Calculations on Au substituting for Zn (Au_{Zn}) in Zn4SeS3 (space group P-43m) (alloy with an ordered atomic arrangement) with DD-RSH-CAM yield a d_NN(Au–S) at q = +1 of 2.36 Å, a displacement of Au from the lattice site in charge state +1 of 0.29 Å, a d_NN(Au–S) at q = 0 of 2.35 Å, a displacement of Au from the lattice site in charge state 0 of 0.43 Å, a d_NN(Au–S) at q = -1 of 2.42 Å and a displacement of Au from the lattice site in charge state -1 of 0.32 Å.